With PBEsol ΔSCF on r²SCAN+rVV10 geometries, we obtain for an I atom (bonded to Ti, and to Ni of the surface; one of 2 alike) of intact adsorbed TiI4 on clean NiAl(110) (adsorption density 1.08 nm⁻²) (remark: its lab check passed, but had no case like this; at best metastable, as a reacted form is lower) an I 3d5/2 binding energy (referenced to the Fermi level, calibrated to one measured line) of 619.71 eV.

Calculations on a freestanding (001)-oriented film of θ-phase Al2O3 (C2/m, 6 cation layers thick) (indexed on a 11.8 × 2.9 × 5.6 Å cell, 2×1 cell, with 1 × (O replaced by 2 F) on each face per 34 Å² cell) with one-shot HSE06 on r²SCAN+rVV10 orbitals and geometries (remark: not checked against measurements; the k-mesh can miss a band edge) yield a mean electron affinity χ of the two faces, referenced to the bulk conduction band minimum of 2.86 eV.

With PBEsol + defect scattering theory, we obtain for off-center O on Al's site in Ru2Al3 [I4/mmm] (the 4e Al site) (remark: not checked against measurements) an average residual resistivity per at.% over crystal directions, dilute limit of 52.2 μΩ cm per at.%.

Calculations on gaseous RuH2(CO)⁺ (doublet, rearranged, cation of: carbonyldihydridoruthenium) with ωB97X-D3(BJ) (remark: a ground state's spin is unsure) yield a zero-point energy E_ZP of 0.641 eV, a lowest harmonic vibrational wavenumber of 337 cm^-1 and a highest normal-mode frequency (harmonic) of 2570 cm^-1.

Calculations on the reaction [C4H7O]* + Hf(NMe2)4 → NMe2* + [C4H7O]Hf(NMe2)3* (Hf(NMe2)4 = tetrakis(dimethylamido)hafnium) at a full inhibitor layer of butanal (bound by butanal → C4H7O* + ½ H2; 5.9 per nm²), less one molecule per cell, on bare molybdenum(110) (supercell area 1.54 nm², p_gas = 10 Pa) with transition-state theory on optB88-vdW//r²SCAN+rVV10 (remark: not checked against measurements; from a constrained structure, not a true saddle; the final products' energy is unknown; with estimated vibrations) yield a log₁₀ of the net reaction rate per surface site (s⁻¹) at 150 °C, side reactions ignored of -44.5, a log₁₀ of the net reaction rate per surface site (s⁻¹) at 250 °C, side reactions ignored of -37.2 and a log₁₀ of the net reaction rate per surface site (s⁻¹) at 350 °C, side reactions ignored of -32.2.

With ωB97M-V//ωB97X-D3(BJ), we obtain for gaseous Co(CO)(NCMe) (name: (acetonitrile)(carbonyl)cobalt) (remark: not checked against measurements; a ground state's spin is unsure; spin-contaminated) an adiabatic electron affinity E_ea of 0.33 eV.

With transition-state theory with Eckart tunneling on PBE0-D3(BJ)//ωB97X-D3(BJ), we obtain for the gas-phase reaction Hf(CH3O)3Cp + SiF(OH)(OSiH3)2 → Hf(OSiF(OSiH3)2)(CH3O)3 + CpH (second reactant: a molecular model of a silanol beside a fluoride; surface modeled: silica) (remark: not checked against measurements) a log10(k_∞/cm³ molecule⁻¹ s⁻¹) at 100 °C of -21.4, a log10(k_∞/cm³ molecule⁻¹ s⁻¹) at 200 °C of -20.9, a log10(k_∞/cm³ molecule⁻¹ s⁻¹) at 300 °C of -20.4 and a log10(k_∞/cm³ molecule⁻¹ s⁻¹) at 400 °C of -20.1.

With HSE06//r²SCAN+rVV10, we obtain for the reaction HCl(g) → Cl(surface) + 1/2 H2(g) on initially bare Ge(100), with buckled dimers (p(2×2)), after adsorbing 1.6 Cl per nm² (1.28 nm² cell) (remark: r2SCAN+rVV10 missed its lab check on metals) an average reaction energy from zero to this coverage of -1.12 eV.

Calculations on the elementary step Al(C2H5)3Br* + TiBr3* → Al(C2H5)2Br* + Ti(C2H5)Br3* on Al-terminated Al3Ti(110) with harmonic transition-state theory on optB88-vdW//rev-vdW-DF2 (remark: the same calculation in rev-vdW-DF2 missed its lab check on barriers; the program warned about an electronic state; the barrier may be too low, as DFT didn't follow the whole path; a reactant or product has no intact minimum) yield a log10 of the forward reaction rate per site in s⁻¹ at unit coverages and 200 °C of 7.4, a log10 of the forward reaction rate per site in s⁻¹ at unit coverages and 300 °C of 8.2 and a log10 of the forward reaction rate per site in s⁻¹ at unit coverages and 400 °C of 8.7.

With PBEsol ΔSCF on r²SCAN geometries, we obtain for B on Ga's site next to a vacancy of N in wurtzite GaN [P63mc] (charge +3, atom: N with 1 B at 1.52 Å and 3 Ga at 2.03 to 2.06 Å, 1.5 Å from the defect) (remark: such values missed their lab check) a N 1s core-level shift relative to the perfect crystal of 1.51 eV.

Calculations on a Zn atom (bonded to 4 O; 3.12 Å from the defect) at interstitial H (charge -1; as a hydroxyl; nearest metals Zn at 2.5 Å, Ga at 2.7 Å, Zn at 2.7 Å, In at 2.8 Å and Zn at 2.8 Å) in amorphous InGaZnO4 with r2SCAN (remark: not checked against measurements; a learned potential made the glass; metals trap two of the electrons, and in HSE06 such forms are almost never as stable as charge +1; includes a lasting rearrangement of the glass; without the cell's charged background, about 0.2 eV higher per unit of positive charge; with the core hole its sign may differ) yield an initial-state Zn 1s core-level binding energy shift relative to the Zn average in the defect-free film of 0.69 eV and a ΔE_B(Zn 1s, initial state) with respect to the same site in the defect-free cell of 0.31 eV.

With a mean-field microkinetic model on RPBE//rev-vdW-DF2 (worse than guessing on published processes), we obtain for thermally driven ALD of iridium on iridium (111) with Ir(C5H7O2)3, CH3CH2I and H2 dosed in that order (doses: 10 Pa for 2 s then 100 Pa for 10 s then 100 Pa for 10 s, with 5 s purges, acac: acetylacetonate) (remark: this model missed its lab check; the model has no sink for the precursor's carbon, so any that stays limits growth; no growth of Ir; that may be false, as this functional puts deposition too far uphill) a net Ir gain per ALD cycle at a substrate temperature of 100 °C of 0.00 atoms/nm².

With HSE06 on r²SCAN geometries, we obtain for an In atom (bonded to 6 O at 2.10 to 2.40 Å) in amorphous In-Zn mixed oxide with a molar In-to-Zn ratio of 1:2 (quenched, defect-free, sample ID 2) (remark: such values missed their lab check, which had only other elements; a learned potential made the glass) a quadrupole coupling constant C_Q of ¹¹⁵In of -233 MHz.

With rev-vdW-DF2, we obtain for the reaction of adsorbed cyclo[C(CCH2)CHCH(O)CHCH] with adsorbed O to adsorbed cyclo[C(CCH)CHCH(O)CHCH] and OH on Ru(10-11) (remark: not checked against measurements) a reaction energy at infinite separation of the adsorbed species of 0.21 eV.

Calculations on an isolated pair of neutral Cd and Os atoms (lowest electronic state found, relative to the separate atoms) with scalar-relativistic LDA (remark: not checked against measurements) yield a two-body interaction energy at 0.4 Å separation of 8077.2 eV, a two-body interaction energy at 0.45 Å separation of 5585.1 eV, a two-body interaction energy at 0.5 Å separation of 3974.9 eV, a two-body interaction energy at 0.6 Å separation of 2166.4 eV, a two-body interaction energy at 0.7 Å separation of 1239.5 eV and a two-body interaction energy at 0.8 Å separation of 723.5 eV.

Calculations on the gas-phase ion-pair formation e⁻ + GaH(NMe2)2 → GaH(NMe2)⁺ + NMe2⁻ + e⁻ with PBE0-D3(BJ)//ωB97X-D3(BJ) (remark: not checked against measurements) yield a thermochemical threshold E_th(0 K) of 9.23 eV.